Computed values

Q: What does PBEsol give for MgCdZn₂O₄ (I4̄2m, #121) (remark: doubtful)?
A: The mean high-frequency relative permittivity is 5.001, the directionally averaged lattice thermal conductivity κL at room temperature is 14.01 W/m·K, the basal-plane (⊥ c) lattice thermal conductivity at room temperature is 14.90 W/m·K, the κL along the c axis at room temperature is 12.23 W/m·K, the average lattice thermal conductivity of the isotopically pure crystal at room temperature is 14.69 W/m·K and the direction-averaged n(0) is 2.236.

Task: estimate the HISS+SOC result for ordered InAs₀.₈Sb₀.₂ (I4̄m2, #119) (under uniaxial strain of +2.4% in the [001] direction).
Answer: calculated band gap 0.30 eV

Q: What does TPSS give for LaHf₂Al₄ (I4/mmm, #139)?
A: The volume per atom is 20.8 Å^3/atom.

Q: What does HSE06 give for W₂MnS₄Se₂ (P3m1, #156) (remark: not the ground state; doubtful: it includes the strain energy of another functional's geometry)?
A: The E_form is -0.67 eV per atom.